Calculated properties

## Ga3As2Sb [P3m1]
PBE results
remark: doubtful
c44: 31.39 GPa
Hill-averaged Poisson ratio: 0.262
estimated Vickers hardness (empirical correlation): 4.579 GPa
longitudinal wave speed cL in a polycrystal: 4.274 km s⁻¹
shear sound speed (polycrystalline): 2.426 km s⁻¹
Debye characteristic temperature from elastic data: 271.7 K

## trigonal Sn₂Ge₃Si₇ [P3m1, no. 156]
SevenNet-0 (machine-learned potential) results
c44: 22.82 GPa
Hill-averaged Poisson ratio: 0.317
estimated Vickers hardness (empirical correlation): 4.026 GPa
longitudinal wave speed cL in a polycrystal: 5.067 km s⁻¹
shear sound speed (polycrystalline): 2.625 km s⁻¹
Debye characteristic temperature from elastic data: 306.2 K

## hexagonal Ti₃Ir₃GeSi₂ [P-62m, no. 189]
PET-OMat-S (machine-learned potential) results
c44: 83.32 GPa
Hill-averaged Poisson ratio: 0.321
longitudinal wave speed cL in a polycrystal: 5.428 km s⁻¹
shear sound speed (polycrystalline): 2.785 km s⁻¹
Debye characteristic temperature from elastic data: 376.5 K

## Pd (palladium)
LAK results
c44: 47.95 GPa
Hill-averaged Poisson ratio: 0.401
longitudinal wave speed cL in a polycrystal: 3.929 km s⁻¹
shear sound speed (polycrystalline): 1.599 km s⁻¹
Debye characteristic temperature from elastic data: 212.4 K
experiment: C44 = 71.2 GPa (fcc, 0 K), Poisson's ratio = 0.39 (296 K, annealed), longitudinal speed of sound = 4.68 km/s, transverse speed of sound = 1900 m/s (fcc), Debye temperature = 275 K

## trigonal Eu₃STe₂ [P-3m1, no. 164]
r²SCAN results
c44: 39.73 GPa
largest local spin magnetic moment μ_spin: 6.873 μB
Hill-averaged Poisson ratio: 0.210
longitudinal wave speed cL in a polycrystal: 3.488 km s⁻¹
shear sound speed (polycrystalline): 2.112 km s⁻¹
Debye characteristic temperature from elastic data: 219.7 K

## trigonal ordered Hg₀.₅Zn₀.₅S [P3m1, no. 156]
Stillinger-Weber (force field) results
c44: 22.89 GPa
Hill-averaged Poisson ratio: 0.354
longitudinal wave speed cL in a polycrystal: 4.497 km s⁻¹
shear sound speed (polycrystalline): 2.138 km s⁻¹
Debye characteristic temperature from elastic data: 254.4 K

## tetragonal ordered Ga₀.₇₅Al₀.₂₅Sb [P-4m2, no. 115]
PET-MAD-S 1.6 (machine-learned potential) results
c44: 35.98 GPa
Hill-averaged Poisson ratio: 0.265
estimated Vickers hardness (empirical correlation): 4.157 GPa
longitudinal wave speed cL in a polycrystal: 4.082 km s⁻¹
shear sound speed (polycrystalline): 2.309 km s⁻¹
Debye characteristic temperature from elastic data: 248.6 K

## Cu (copper)
PBEsol results
c44: 92.55 GPa
Hill-averaged Poisson ratio: 0.341
longitudinal wave speed cL in a polycrystal: 5.128 km s⁻¹
shear sound speed (polycrystalline): 2.518 km s⁻¹
Debye characteristic temperature from elastic data: 374.8 K
experiment: C44 = 75.5 GPa (fcc, single crystal, 298 K, adiabatic), Poisson's ratio = 0.343 (annealed), longitudinal speed of sound = 4760 m/s (298 K, annealed), transverse speed of sound = 2260 m/s (mean value), Debye temperature = 315 K (3-layer polytype, calorimetric, Debye curve fitted where Cm = half of 3R)

## wurtzite cadmium oxide [P6₃mc, no. 186]
PBEsol results
remark: doubtful
c44: 17.88 GPa
Hill-averaged Poisson ratio: 0.425
longitudinal wave speed cL in a polycrystal: 4.359 km s⁻¹
shear sound speed (polycrystalline): 1.571 km s⁻¹
Debye characteristic temperature from elastic data: 209.6 K
experiment: CdO (NaCl structure, Fm-3m): Debye temperature = 255 K (diffraction, neutral-atom scattering factors, X-ray Debye-Waller factors)

## rhombohedral Zr₃Ge₃N₈ [R3, no. 146]
PET-OMat-S (machine-learned potential) results
c44: 61.91 GPa
Hill-averaged Poisson ratio: 0.304
longitudinal wave speed cL in a polycrystal: 5.902 km s⁻¹
shear sound speed (polycrystalline): 3.132 km s⁻¹
Debye characteristic temperature from elastic data: 440.3 K

## L12 TaRh₃ [Pm-3m, no. 221]
PBE results
c44: 188.8 GPa
Hill-averaged Poisson ratio: 0.257
longitudinal wave speed cL in a polycrystal: 5.819 km s⁻¹
shear sound speed (polycrystalline): 3.330 km s⁻¹
Debye characteristic temperature from elastic data: 449.3 K

## PbSnTe2 [R-3m]
PET-OMat-S (machine-learned potential) results
c44: 34.21 GPa